First-principles data

At the rev-vdW-DF2 level, the band of the O-H stretch of OH bonded to Si (one mode per cell) at the reacting site before the step O-H* + SiMe3(NMe2) → O-SiMe3* + HNMe2 on dimerized Si(100)-(2×1) slab with one Si–OH and one Si–H bond per dimer (all Si–OH on the same side of the row) (in-plane cell area of 1.2 nm²) (remark: not checked against measurements) shows an infrared intensity (per cell, field normal to the surface) of 17 km/mol.
According to r²SCAN+rVV10, the band of the O-H stretch of OH bonded to Si (the lower in wavenumber of 2 such; one mode per cell) at the reacting site before the step O-SiH2I* + H2O → O-SiH2(OH)* + HI (earlier: SiH2I2 binds at O-H and loses I as HI) on α-cristobalite SiO2(101) surface with 4.9 single silanol groups per nm² (in-plane cell area of 1.6 nm²) (remark: not checked against measurements) has an infrared intensity (per cell, field normal to the surface) of 130 km/mol.